Calculated properties

Compound & Space group & Case & Method & Bulk modulus [GPa] & observed \\
\hline
rhombohedral CsSbTe2 & R3m, rhombohedral & - & r2SCAN meta-GGA & 27 & - \\
cubic Ir7Ag & Fm-3m, cubic & - & MACE-MPA-0 (machine-learned potential) & 361 & - \\
orthorhombic Hg3ZnSe2Te2 & Pmm2, orthorhombic & - & GGA-PBEsol & 48 & - \\
CoNi2Ge4 & R-3m & - & PET-OMat-S (machine-learned potential) & 130 & - \\
tetragonal CdZn3Se4 & P-4m2, tetragonal & - & Stillinger-Weber (force field) & 62 & - \\
tetragonal SrIn4Ge3 & P4/mmm, tetragonal & - & SevenNet-0 (machine-learned potential) & 39 & - \\
cubic CdPtSn & F-43m, cubic & lattice fixed to that of MgPtSn & MACE-MPA-0 (machine-learned potential) & 103 & - \\
orthorhombic CSe2 & Cmce, orthorhombic & P = 4 GPa & rVV10 & 30 & - \\
rhombohedral Ta5C3P2 & R-3m, rhombohedral & - & PET-OMAD-S (machine-learned potential) & 246 & - \\
tetragonal Ba2RuCdN & P4/mmm, tetragonal & - & GGA-PBEsol & 61 & - \\
tetragonal La2BiAs & P4/mmm, tetragonal & - & r2SCAN meta-GGA & 59 & - \\
rhombohedral Ti2NiAl3 & R-3m, rhombohedral & lattice fixed to that of Hf2NiAl3 & HSE06 hybrid DFT & 88 & - \\
rhombohedral Rb2InBiI6 & R3, rhombohedral & - & GGA-PBEsol & 13 & - \\
hexagonal MnMoP2 & P63/mmc, hexagonal & - & GGA-PBEsol & 205 & - \\
VSe & Cmcm & - & GGA-PBEsol & 95 & - \\
rhombohedral Ba2SrIn3Ge3H3 & R3, rhombohedral & - & MACE-MPA-0 (machine-learned potential) & 37 & - \\
cubic TaVW2 & Fm-3m, cubic & - & r2SCAN meta-GGA & 255 & - \\
orthorhombic LaFeCuAl5 & Imm2, orthorhombic & - & HSE06 hybrid DFT & 93 & - \\
rhombohedral Cs5AgAs2 & R-3m, rhombohedral & - & WC & 18 & - \\
rhombohedral Ca2Co3Au & R-3m, rhombohedral & - & GGA-PBEsol & 104 & - \\
cubic HfAgZn2 & Fm-3m, cubic & - & GGA-PBEsol & 123 & - \\
ScSiSe3 & P-31m & on the lattice of ScSiTe3 & PET-OMAD-S+D3(BJ) (machine-learned potential) & 9 & - \\
orthorhombic BaCa3S4 & Cmmm, orthorhombic & - & GGA-PBEsol & 57 & - \\
trigonal Ta3MoW2C3 & P3m1, trigonal & - & MACE-MPA-0 (machine-learned potential) & 306 & - \\
tetragonal Nb2MnPt9 & P4/mmm, tetragonal & - & PET-OMat-S (machine-learned potential) & 224 & - \\
Al & - & - & r2SCAN meta-GGA & 93 & bulk modulus 75 GPa (adiabatic) \\
Na2LiRhH6 & P-3m1 & - & DFT-LDA & 21 & - \\
trigonal LuGeTeO6 & P312, trigonal & - & MACE-MPA-0 (machine-learned potential) & 138 & - \\
tetragonal Sc5Ag4Tl & P4/mmm, tetragonal & - & HSE06 hybrid DFT & 82 & - \\
orthorhombic TiCo6Al6 & Immm, orthorhombic & - & EAM (force field) & 79 & - \\
cubic Zr3Rh & Pm-3n, cubic & lattice fixed to that of Nb3Rh & GGA-PBEsol & 234 & - \\
rhombohedral In2BiSe & R-3m, rhombohedral & lattice fixed to that of In2BiTe & r2SCAN meta-GGA & 33 & - \\